Computed values

BaGe2P2 (P42mc, tetragonal) by r²SCAN -> shear modulus 35 GPa, Young's modulus 86 GPa
Cu2SiTe2Se (Cc, monoclinic) by r²SCAN+rVV10 -> shear modulus 29 GPa, Young's modulus 75 GPa
Al2V2O7 (C2/c, monoclinic) by r²SCAN+U -> shear modulus 56 GPa, Young's modulus 148 GPa
CsGdBeTe3 (Cmcm, orthorhombic) by r²SCAN -> shear modulus 10 GPa, Young's modulus 25 GPa
U2PtC2 (I4/mmm, tetragonal) by r²SCAN -> shear modulus 69 GPa, Young's modulus 182 GPa
NiP (nickel monophosphide) (Pbca, orthorhombic) by r²SCAN+rVV10 -> shear modulus 81 GPa, Young's modulus 209 GPa
Bi2ScS4Br (C2/m, monoclinic) by r²SCAN+rVV10 -> shear modulus 25 GPa, Young's modulus 62 GPa
Ca4TiN4 (P-1) by r²SCAN+rVV10 -> shear modulus 49 GPa, Young's modulus 127 GPa
Ge2MoO5 (P21/c, monoclinic) by r²SCAN+rVV10 -> shear modulus 12 GPa, Young's modulus 30 GPa
TiV3Zn2C2 (P3m1, trigonal) by r²SCAN -> shear modulus 104 GPa, Young's modulus 256 GPa
BiTeI (bismuth telluroiodide) (P3m1, trigonal) by r²SCAN+D4 -> shear modulus 11 GPa, Young's modulus 27 GPa
NaCaTiTaO6 (Pc, monoclinic) by r²SCAN -> shear modulus 95 GPa, Young's modulus 237 GPa